Simulation summary

At the r2SCAN+U level, cobalt indate (#227) shows a net magnetic moment μ of 0.00 Bohr magnetons per atom.